{"formula": "Mg2SbN", "sg": "No. 10", "case": "(10-1) face", "xc": "DFT-r2SCAN", "surface energy [J/m²]": 0.41}